Simulation summary

Crystal; Symmetry; Case; Functional; Remark; Result; experiment
V2CGe; R3m; -; LDA (VWN); doubtful: it includes the strain energy of another functional's geometry; energy relative to the P63/mmc phase 27.41 meV/atom; -
HgV2O6 (mercury(II) metavanadate); C2/m; -; hybrid DFT (HSE06); -; wavenumber of the lowest-lying optical phonon at the Brillouin zone centre (negative if imaginary) 64.04 cm⁻¹; -
TlAlPAs; Cc; -; hybrid DFT (HSE06); -; heat of formation -0.28 eV/atom; -
Li2Ta3; I4/mmm; -; DFT (r2SCAN); -; "a-axis length 3.338 Å; c 15.72 Å; crystallographic density Dx 10.56 g/cm³; average distance from each atom to its closest neighbor 2.762 Å; mean Ta–neighbor distance (8 nearest neighbors) 2.833 Å"; -
zinc-blende carborundum; -; +4.5% isotropic strain within the (111) plane; PET-OMat-S (machine-learned potential); -; "lattice thermal conductivity at 300 K, averaged over x, y and z 231.3 W/(m·K); 300 K lattice thermal conductivity (LTC) transverse to the c axis 213.2 W/(m·K); c-axis κ_lat at 300 K 267.4 W/(m·K); mean κ_lat of the monoisotopic crystal at T = 300 K 255.2 W/(m·K)"; "unstrained SiC (3C, F-43m): thermal conductivity 5 W/(cm K) (298 K); unstrained SiC (β (3C), F-43m): thermal conductivity 490 W/(m K) (single crystal, 300 K)"
TaTi2AlB; P4/mmm; -; HSEsol; -; "single-crystal elastic constant C33 419.3 GPa; single-crystal elastic constant C44 87.24 GPa; isotropic Poisson ratio (VRH) 0.225; speed of sound (longitudinal, polycrystalline) 6.844 km/s; aggregate shear-wave velocity VS 4.076 km/s; θD from the mean sound velocity 542.7 K"; -
PbSnNb10; C2/m; -1.5% [100] uniaxial strain; BEEF-vdW; -; cell volume per atom 18.8 A^3/atom; -
GaNi2Ca; R-3m; -; DFT (PBEsol); -; ρ(300 K) 11.6 micro-ohm cm; -
Ga3AsBi2; Cmc2_1; -; DFT (PBEsol); -; cell volume per atom 28.4 A^3/atom; -
AgCsPo; P4/nmm; +3% isotropic strain within the (001) plane; PBEsol+D3(BJ)-ATM+SOC; without LO-TO splitting; highest phonon wavenumber at q = 0 (without LO–TO splitting) 98 cm⁻¹; -
Pt3Ta; P4/mmm; -; MS-PBEl; -; "density of electronic states g(E) within roughly 0.2 eV on either side of the Fermi level 0.742 states/eV per atom; Fermi velocity averaged over the Fermi surface 5.654 10⁵ m/s"; -
PdBaAsO6; P312; -; r2SCAN+rVV10; -; theoretical band gap 0.00 eV; -